optPBE-vdW gives hexagonal CoMoN2 [P63/mmc, #194] a net spin moment of 0.7 Bohr magnetons per atom.

HSE gives MnRuNiGa [I-4m2] a net spin moment of 1.1 Bohr magnetons per atom.

GGA-PBEsol gives Sc2Mn3Ir [R-3m] (remark: doubtful) a net spin moment of 0.2 Bohr magnetons per atom.

HISS predicts that Ag2TiInO4 [C2/m] (on the lattice of Ag2CrInO4) has a net spin moment of 0.0 Bohr magnetons per atom.